First-principles data

With DFT-LDA, we obtain for MnPdP (manganese palladium phosphide) (space group P$\bar{6}$2m, hexagonal) (moments aligned in the same direction) a density of states within about 0.2 eV of the Fermi energy of 0.648 states/eV per atom, a spin polarization ratio near the Fermi energy of -59.17 % and a maximum site-projected spin moment of 2.440 Bohr magnetons.
Calculations on eta-AuSn$_{4}$ (space group Ccce, orthorhombic) ((001) plane strained biaxially by +2%, remaining dimensions unchanged) with r2SCAN meta-GGA yield a density of states within about 0.2 eV of the Fermi energy of 0.441 states/eV per atom, an energy relative to the unstrained structure of 8.376 meV/atom and a mean in-plane stress (negative in compression) of 2.391 GPa.
Calculations on Hf$_{2}$Al$_{2}$C$_{3}$ (hafnium aluminum carbide) (space group C2/m, monoclinic) with r2SCAN meta-GGA yield a cell volume per atom of 12.6 Å³/atom.
With DFT-LDA, we obtain for CO$_{2}$ (space group P4$_{2}$/mnm, tetragonal) (P = 2 GPa) a lowest Γ-point phonon frequency excluding acoustic modes (imaginary reported as negative) of 143.1 cm⁻¹.